{"formula": "monoclinic Co2Ni2GeSi3", "sg": "Pm", "case": "biaxial ε_∥ = -0.5%, (001) plane", "xc": "GFN1-xTB (tight binding)", "energy relative to the unstrained cell [meV/atom]": 0.296, "mean in-plane stress, positive in tension [GPa]": -0.911}
{"formula": "orthorhombic AlAgSTe", "sg": "Pmm2", "xc": "r2SCAN", "remark": "doubtful", "hole mass (harmonic mean over directions) [m_e]": 0.436}
{"formula": "tetragonal CrZrHfN3", "sg": "I4mm", "xc": "BLYP", "volume [Å³/atom]": 12}
{"formula": "trigonal Ti5ZrN6", "sg": "P-3m1", "xc": "PET-OMat-S (machine-learned potential)", "elastic constant C44 [GPa]": 168.5, "Poisson's ratio (Hill average)": 0.263, "longitudinal speed of sound in a polycrystal [km/s]": 9.017, "transverse speed of sound in a polycrystal [km/s]": 5.116, "elastic Debye temperature [K]": 785.1}
{"formula": "monoclinic sodium silicide (NaSi)", "sg": "C2/c", "case": "biaxial ε_∥ = +2.4%, (001) plane", "xc": "HSE06@PBE", "theoretical band gap [eV]": 1.7}
{"formula": "trigonal B2NP", "sg": "P3m1", "case": "external pressure of 6 GPa", "xc": "GFN1-xTB (tight binding)", "volume [Å³/atom]": 9}
{"formula": "hexagonal WBiI", "sg": "P-6m2", "xc": "r²SCAN+rVV10", "density of states at the Fermi level [states/eV per atom]": 0.949}
{"formula": "tetragonal Cd2PCl", "sg": "P4mm", "xc": "PBE", "remark": "doubtful: it includes the strain energy of another functional's geometry", "formation energy [eV/atom]": -0.3}
{"formula": "Cu2OSe", "sg": "P-6m2", "xc": "PBE", "volume [Å³/atom]": 13}
{"formula": "L12 PtAu3", "sg": "Pm-3m", "case": "ε_[111] = +0.5%, uniaxial", "xc": "PBEsol", "energy relative to the unstrained cell [meV/atom]": 0.149, "uniaxial stress, positive in tension [GPa]": 0.601}
{"formula": "trigonal YSc2N3", "sg": "P-3m1", "case": "ε_[1-100] = +1.6%, uniaxial", "xc": "PBE", "lowest optical phonon at the zone centre (negative if imaginary) [cm⁻¹]": 138.1}
{"formula": "zinc-blende GaP", "sg": "F-43m", "case": "+2% biaxial strain in the (110) plane", "xc": "PW91", "hole mass (harmonic mean over directions) [m_e]": 0.173, "energy relative to the unstrained cell [meV/atom]": 8.712, "mean in-plane stress, positive in tension [GPa]": 3.267, "experimental value": "unstrained GaP (cubic, F-43m): hole mass = 0.6 m_e"}